| compound | space group | case | functional | remark | result |
|---|---|---|---|---|---|
| reaction Hf(MeCp)* + H* → Hf* + MeCpH* on Si-terminated HfSi(210) (axes b < c < a) | - | MeCpH: 1-methylcyclopentadiene | RPBE//rev-vdW-DF2 | only an estimate, as no saddle converged | energy barrier measured from the isolated adsorbed reactants 2.62 eV |
| Br-adsorbed Nb(110) (θ = 3.3 Br/nm², initially adsorbate-free surface) | - | removal of one surface atom as Nb(g), 0.92 nm² supercell | r2SCAN+rVV10 | not checked against measurements; an upper bound | energy cost of removal at the easiest site found, with any ligands abstracted from the surface 7.88 eV |
| carborundum | F-43m | stretched equally in all directions within (110), thickness unconstrained | r2SCAN | - | M_biaxial (small-strain limit) 590 GPa |
| B_Si substitution at a Si dangling bond backed by two C and one N, near the interface of nitridated SiO₂ on 4H-SiC(11-20) | - | 0.7 Å into the 4H-SiC from interface 1 | HSE06 | one site in one model; shallow levels aren't counted | energetically favored charge state across the whole 4H-SiC bandgap 0.00 e |
| first transition state in the aqueous cleavage of the Si-O bond of Si(OSiH3)3-OSiH3 (a cluster model of SiO2) by HO2⁻ (keeping its O-O bond) | - | 3 further explicit waters, etchant at 1 mol/L, associative path; at this point: Si-O forms | ωB97M-V/SMD//B3LYP-D4 | - | Wiberg bond order (WBO) of the silicon–oxygen bond to the leaving group 0.71; q_IAO(central Si) 1.90 e; IAO atomic charge on the departing O atom -1.00 e; WBI(Si–O, forming) 0.16 |
| Cl stripping from SiCl3OC(CH3)(CHC(CH3)(O))* to SiCl2OC(CH3)(CHC(CH3)(O))* + Cl* on ScSi(010) with Sc/Si termination (axes c < a < b) | - | - | harmonic transition-state theory on optB88-vdW//rev-vdW-DF2 | the same calculation in rev-vdW-DF2 missed its lab check on barriers; a lower, chelated state may have been missed; it probably has a faster way to split | log10 of the rate constant of the forward reaction in s⁻¹ at 200 °C 12.7; log10 of the rate constant of the forward reaction in s⁻¹ at 300 °C 12.8; log10 of the rate constant of the forward reaction in s⁻¹ at 400 °C 12.8 |
| C on O's site near the interface of amorphous SiO2 on amorphous InGaZnO4 | - | 5.4 Å into the amorphous InGaZnO4 from interface 1 | TASK | one site in one model; a metastable level in HSE06; the glass itself may hold the carrier; includes a wider rearrangement of the stack; an unsure charge correction; the same calculation in HSE06 missed its lab check | ε(+3/+2) − E_VBM, a-InGaZnO4 1.54 eV |
| reaction Al(C2H5)2(EtCp)* → Al(C2H5)2* + (EtCp)* on Al-terminated NiAl(100) | - | - | harmonic transition-state theory on RPBE//rev-vdW-DF2 | - | log10 k_b (s⁻¹ per site, unit coverages) at 300 °C -1.8; reactive sticking coefficient at 300 °C (log10) -4.3 |